Computed values

| Compound | Symmetry | observed | Method | Result |
|---|---|---|---|---|
| rhombohedral ordered MoGe₀.₇₅Sn₀.₂₅ | R3m, #160 | - | PET-MAD-S 1.6 (machine-learned potential) | atomic volume 18 Å³ per atom |
| tetragonal lanthanum scandium gallium nitride (LaScGaN₃) | I4mm, #107 | - | DFT (PBEsol) | atomic volume 13 Å³ per atom |
| trigonal niobium zirconium oxide (NbZr₂O₆) | P3̄m1, #164 | - | DFT (r2SCAN) | unit-cell parameter a 3.573 Å; unit-cell edge length c 8.757 Å; crystallographic density Dx 6.368 g/cm³; mean nearest-neighbour distance 2.173 Å; minimum distance from Zr to its nearest neighbors 2.194 Å; longest Zr–X distance (X = first-shell neighbor) 2.221 Å |
| 10H-SiC | P3m1, #156 | SiC (phase not stated): electron mass = 0.6 m_e (mean value) | DFT (PBE) | CBM effective mass 0.49 m_e |